Simulation summary

crystal  symmetry  case  method  remark  result
WMoSe2S2  P-6m2  2 + 2 superlattice  PBE+D3(BJ)  -  formation energy -0.77 eV/atom
indium selenide (InSe)  -  isolated sheet, parallel-stacked bilayer with Se in the hollow position  PBE+D4  -  binding energy of the two layers 0.305 J/m²
AgCu2Au intermetallic  P3m1, trigonal  -  PBEsol  -  lattice constant a 2.769 Å; lattice constant c 8.755 Å; density 12.34 g/cm³; mean distance to the nearest neighbour 2.597 Å; mean distance from Au to its 12 nearest neighbours 2.802 Å
HfVRe intermetallic  Imma, orthorhombic  -  LDA  -  calculated band gap 0.00 eV
ScAlB2N4  P3m1, trigonal  (1,1) superlattice  PET-OMAD-S (machine-learned potential)  -  elastic constant C11 188.7 GPa; elastic constant C12 259.3 GPa; elastic constant C13 134.0 GPa; elastic constant C33 506.4 GPa; elastic constant C44 -507.1 GPa
Bi2ScAlO6  R3  2 + 2 superlattice  PBE  -  calculated band gap 3.00 eV
Ca2Mg2As2IBr  Pmm2  2 + 2 superlattice  PBEsol  -  volume 33.9 Å³/atom
indium gallium selenide (InGaSe2)  -  isolated sheet, bilayer, 180° twist, Se above a hollow site  PBE+D3(BJ)+SOC  doubtful  ionization energy 5.28 eV
SbAsS2I2  Pmc21, orthorhombic  (4,4) superlattice  LDA  -  calculated band gap 1.17 eV
ZrSnGeSiO8  Pm, monoclinic  (2,2) superlattice  r2SCAN  -  calculated band gap 2.56 eV
CoNiAsP  P-3m1, trigonal  (2,2) superlattice  r2SCAN  -  density of states within about 0.4 eV of the Fermi level 0.523 states/eV per atom
Ba2SnGeO6  P4/mmm, tetragonal  (1,1) superlattice  rigid-ion Morse (force field)  -  bulk modulus 167 GPa